Compound	Space group	System	Method	Calculated band gap [eV]	measured
zinc-blende GaN	F-43m	-3% biaxial strain in the (110) plane	PBEsol+D3	1.69	unstrained GaN (zinc blende, F-43m): band gap = 3.28 eV (direct)
rhombohedral ordered SrS₀.₅Se₀.₅	R3̄m	-	DD-RSH-CAM	3.78	-
Hf2GaN	P63/mmc	-	MS1	0.00	-
scheelite-type YVO₄	I4₁/a	+1% uniaxial strain along [001]	PBEsol	2.78	unstrained YVO4 (I41/amd): band gap = 3.8 eV